| compound | space group | functional | result |
|---|---|---|---|
| LaTaO$_4$ | #36 | r2SCAN | per-atom electron population of the occupied O(2p) states 4.8; band center ε_2p − E$_{VBM}$ of occupied O states -1.96 eV |
| Na3SbO(PO4)2 | P212121 | r2SCAN | per-atom electron population of the occupied Sb(5s) states 0.7; band center ε_5s − E$_{VBM}$ of occupied Sb states -9.36 eV; per-atom electron population of the occupied Sb(5p) states 1.1; band center ε_5p − E$_{VBM}$ of occupied Sb states -6.07 eV; per-atom electron population of the occupied P(3p) states 1.1; band center ε_3p − E$_{VBM}$ of occupied P states -4.65 eV |
| La8RhSb2 | C2/m | r2SCAN | per-atom electron population of the occupied Sb(5s) states 1.5; normalized first moment of the occupied Sb 5s projected density of states about E$_F$ -9.35 eV; per-atom electron population of the occupied Sb(5p) states 3.6; normalized first moment of the occupied Sb 5p projected density of states about E$_F$ -2.70 eV |
| TlTiVF6 | C2/c | r²SCAN+U | per-atom electron population of the occupied Tl(6s) states 1.9; band center ε_6s − E$_{VBM}$ of occupied Tl states -4.61 eV; per-atom electron population of the occupied Tl(6p) states 0.3; band center ε_6p − E$_{VBM}$ of occupied Tl states -6.50 eV; per-atom electron population of the occupied Ti(3d) states 1.9; band center ε_3d − E$_{VBM}$ of occupied Ti states -4.06 eV |
| Zr$_5$Ru$_3$ | #123 | r2SCAN | per-atom electron population of the occupied Zr(4d) states 3.0; normalized first moment of the occupied Zr 4d projected density of states about E$_F$ -2.02 eV; per-atom electron population of the occupied Ru(4d) states 7.4; normalized first moment of the occupied Ru 4d projected density of states about E$_F$ -2.57 eV |
| C$_{13}$H$_8$ClCuN$_5$O | #11 | r²SCAN+rVV10 | per-atom electron population of the occupied N(2p) states 3.6; band center ε_2p − E$_{VBM}$ of occupied N states -4.43 eV; per-atom electron population of the occupied H(1s) states 0.7; band center ε_1s − E$_{VBM}$ of occupied H states -6.08 eV; per-atom electron population of the occupied Cl(3p) states 5.6; band center ε_3p − E$_{VBM}$ of occupied Cl states -2.21 eV |
| Cs$_4$RbNaAs$_2$ | #187 | r²SCAN+rVV10 | per-atom electron population of the occupied As(4p) states 4.7; band center ε_4p − E$_{VBM}$ of occupied As states -0.57 eV |
| BaCa$_2$PbCl$_8$ | #10 | r²SCAN+rVV10 | per-atom electron population of the occupied Ba(5p) states 6.0; band center ε_5p − E$_{VBM}$ of occupied Ba states -10.89 eV; per-atom electron population of the occupied Pb(6s) states 2.0; band center ε_6s − E$_{VBM}$ of occupied Pb states -5.70 eV; per-atom electron population of the occupied Pb(6p) states 1.2; per-atom electron population of the occupied Cl(3p) states 5.7 |
| SrSn2Sb | P4/mmm | r²SCAN+rVV10 | per-atom electron population of the occupied Sn(5s) states 1.7; normalized first moment of the occupied Sn 5s projected density of states about E$_F$ -6.83 eV; per-atom electron population of the occupied Sn(5p) states 2.6; normalized first moment of the occupied Sn 5p projected density of states about E$_F$ -2.73 eV; per-atom electron population of the occupied Sb(5s) states 1.8; normalized first moment of the occupied Sb 5s projected density of states about E$_F$ -9.19 eV |
| CaSc2MgZn4 | R-3m | r2SCAN | per-atom electron population of the occupied Sc(3d) states 2.3; normalized first moment of the occupied Sc 3d projected density of states about E$_F$ -1.48 eV; per-atom electron population of the occupied Zn(3d) states 10; normalized first moment of the occupied Zn 3d projected density of states about E$_F$ -7.33 eV |
| CaRu$_2$Ga$_2$B | #123 | r2SCAN | per-atom electron population of the occupied B(2p) states 2.3; normalized first moment of the occupied B 2p projected density of states about E$_F$ -3.68 eV |
| C$_{13}$H$_{17}$BCl$_2$N$_2$ | #9 | r²SCAN+rVV10 | per-atom electron population of the occupied N(2p) states 2.9; band center ε_2p − E$_{VBM}$ of occupied N states -5.54 eV; per-atom electron population of the occupied Cl(3p) states 5.4; band center ε_3p − E$_{VBM}$ of occupied Cl states -2.12 eV |
| ZrTaFe | #38 | r2SCAN | per-atom electron population of the occupied Zr(4d) states 3.1; normalized first moment of the occupied Zr 4d projected density of states about E$_F$ -1.72 eV; per-atom electron population of the occupied Ta(5d) states 4.1; normalized first moment of the occupied Ta 5d projected density of states about E$_F$ -1.94 eV; per-atom electron population of the occupied Fe(3d) states 6.7; normalized first moment of the occupied Fe 3d projected density of states about E$_F$ -2.31 eV |
| CaAgIn6 | P4/mmm | r2SCAN | per-atom electron population of the occupied Ag(4d) states 9.7; normalized first moment of the occupied Ag 4d projected density of states about E$_F$ -5.69 eV; per-atom electron population of the occupied In(5s) states 1.1; normalized first moment of the occupied In 5s projected density of states about E$_F$ -5.86 eV; per-atom electron population of the occupied In(5p) states 2.2; normalized first moment of the occupied In 5p projected density of states about E$_F$ -3.24 eV |
| CoRuIr$_3$ | #12 | r2SCAN | per-atom electron population of the occupied Co(3d) states 7.6; normalized first moment of the occupied Co 3d projected density of states about E$_F$ -2.85 eV; per-atom electron population of the occupied Ru(4d) states 7.2; normalized first moment of the occupied Ru 4d projected density of states about E$_F$ -3.54 eV; per-atom electron population of the occupied Ir(5d) states 7.9; normalized first moment of the occupied Ir 5d projected density of states about E$_F$ -4.03 eV |
| Cs$_2$CuBr$_3$ | #15 | r²SCAN+rVV10 | per-atom electron population of the occupied Cs(5p) states 6.0; band center ε_5p − E$_{VBM}$ of occupied Cs states -8.27 eV; per-atom electron population of the occupied Cu(3d) states 9.9; band center ε_3d − E$_{VBM}$ of occupied Cu states -0.77 eV; per-atom electron population of the occupied Br(4p) states 5.7; band center ε_4p − E$_{VBM}$ of occupied Br states -2.86 eV |
| RaCuCmSe$_3$ | #63 | r²SCAN+rVV10 | per-atom electron population of the occupied Cu(3d) states 9.8; band center ε_3d − E$_{VBM}$ of occupied Cu states -1.70 eV; number of electrons in occupied 6d states per curium atom 2.0; number of electrons in occupied 5f states per curium atom 7.2; centre of the filled Cm 5f band with respect to the valence band maximum -2.87 eV; per-atom electron population of the occupied Se(4p) states 4.9 |
| Mo3ReBe8 | P3m1 | r2SCAN | per-atom electron population of the occupied Mo(4d) states 5.1; normalized first moment of the occupied Mo 4d projected density of states about E$_F$ -2.72 eV; per-atom electron population of the occupied Re(5d) states 5.7; normalized first moment of the occupied Re 5d projected density of states about E$_F$ -3.12 eV |
| Ta5Mo2 | P-1 | r2SCAN | per-atom electron population of the occupied Ta(5d) states 4.0; normalized first moment of the occupied Ta 5d projected density of states about E$_F$ -1.91 eV; per-atom electron population of the occupied Mo(4d) states 5.3; normalized first moment of the occupied Mo 4d projected density of states about E$_F$ -2.09 eV |
| SrMg2Ir2 | I4/mmm | r2SCAN | per-atom electron population of the occupied Ir(5d) states 8.6; normalized first moment of the occupied Ir 5d projected density of states about E$_F$ -1.91 eV |
| La$_3$Ge | #62 | r2SCAN | per-atom electron population of the occupied La(5d) states 2.1; normalized first moment of the occupied La 5d projected density of states about E$_F$ -1.24 eV; per-atom electron population of the occupied La(4f) states 0.1; normalized first moment of the occupied La 4f projected density of states about E$_F$ -1.01 eV; per-atom electron population of the occupied Ge(4s) states 1.4; normalized first moment of the occupied Ge 4s projected density of states about E$_F$ -7.91 eV |
| TlBa5I4 | I4/m | r²SCAN+rVV10 | per-atom electron population of the occupied I(5p) states 5.7; normalized first moment of the occupied I 5p projected density of states about E$_F$ -5.40 eV |
| Ni2SbAs3 | Pm | r2SCAN | per-atom electron population of the occupied Ni(3d) states 8.8; normalized first moment of the occupied Ni 3d projected density of states about E$_F$ -2.75 eV; per-atom electron population of the occupied Sb(5s) states 1.7; normalized first moment of the occupied Sb 5s projected density of states about E$_F$ -9.63 eV; per-atom electron population of the occupied Sb(5p) states 3.2; normalized first moment of the occupied Sb 5p projected density of states about E$_F$ -3.75 eV |
| Y$_3$ScC$_2$ | #12 | r²SCAN+rVV10 | per-atom electron population of the occupied Y(4d) states 1.9; per-atom electron population of the occupied Sc(3d) states 1.6; normalized first moment of the occupied Sc 3d projected density of states about E$_F$ -1.77 eV; per-atom electron population of the occupied C(2p) states 3.4; normalized first moment of the occupied C 2p projected density of states about E$_F$ -2.10 eV |
| Cs$_2$Zn$_3$GeP$_4$ | #21 | r²SCAN+rVV10 | per-atom electron population of the occupied Cs(5p) states 6.0; band center ε_5p − E$_{VBM}$ of occupied Cs states -9.01 eV; per-atom electron population of the occupied Zn(3d) states 10; band center ε_3d − E$_{VBM}$ of occupied Zn states -7.14 eV; per-atom electron population of the occupied Ge(4s) states 1.3; band center ε_4s − E$_{VBM}$ of occupied Ge states -9.95 eV |
| Li$_8$P$_2$S | #71 | r2SCAN | per-atom electron population of the occupied P(3p) states 5.0; band center ε_3p − E$_{VBM}$ of occupied P states -1.56 eV; per-atom electron population of the occupied S(3p) states 5.4; band center ε_3p − E$_{VBM}$ of occupied S states -3.41 eV |
| Ca2Rh2O7 | Fd-3m | r2SCAN | per-atom electron population of the occupied Rh(4d) states 6.7; normalized first moment of the occupied Rh 4d projected density of states about E$_F$ -3.94 eV; per-atom electron population of the occupied O(2p) states 4.9; normalized first moment of the occupied O 2p projected density of states about E$_F$ -2.83 eV |
| Hg$_2$InBr | #63 | r²SCAN+rVV10 | per-atom electron population of the occupied Hg(5d) states 10; normalized first moment of the occupied Hg 5d projected density of states about E$_F$ -7.08 eV; per-atom electron population of the occupied In(5s) states 1.9; normalized first moment of the occupied In 5s projected density of states about E$_F$ -3.85 eV; per-atom electron population of the occupied In(5p) states 1.3; per-atom electron population of the occupied Br(4p) states 5.3 |
| NaMoO(PO4) | C2/c | r²SCAN+U | per-atom electron population of the occupied Mo(4d) states 3.8; band center ε_4d − E$_{VBM}$ of occupied Mo states -4.45 eV; per-atom electron population of the occupied P(3p) states 1.0; band center ε_3p − E$_{VBM}$ of occupied P states -7.38 eV; per-atom electron population of the occupied O(2p) states 5.0; band center ε_2p − E$_{VBM}$ of occupied O states -4.95 eV |
| NaSn3SbTe5 | R3m | r²SCAN+rVV10 | per-atom electron population of the occupied Te(5s) states 1.8; band center ε_5s − E$_{VBM}$ of occupied Te states -11.52 eV; per-atom electron population of the occupied Te(5p) states 4.4; band center ε_5p − E$_{VBM}$ of occupied Te states -2.93 eV |
| Cs$_2$Se$_2$Cl | #12 | r²SCAN+rVV10 | per-atom electron population of the occupied Cs(5p) states 6.0; normalized first moment of the occupied Cs 5p projected density of states about E$_F$ -8.53 eV; per-atom electron population of the occupied Se(4p) states 4.4; per-atom electron population of the occupied Cl(3p) states 5.8; normalized first moment of the occupied Cl 3p projected density of states about E$_F$ -2.60 eV |
| Nd6Mg23C | Fm-3m | r2SCAN | per-atom electron population of the occupied Nd(5d) states 2.7; normalized first moment of the occupied Nd 5d projected density of states about E$_F$ -1.25 eV; per-atom electron population of the occupied C(2p) states 3.2; normalized first moment of the occupied C 2p projected density of states about E$_F$ -1.89 eV |